Compound & Symmetry & System & Theory & Result \\
\hline
(001) LaPd$_{2}$Au surface & Pmma & 13.7 Å slab & DFT-PBEsol & surface energy 1.1 J/m2 \\
Na$_{6}$OTe$_{2}$ & P$\bar{3}$m1 & neutral Te interstitial, supercell size: 27 atoms, reference: pure elements & DFT-r2SCAN & formation energy 1.2 eV \\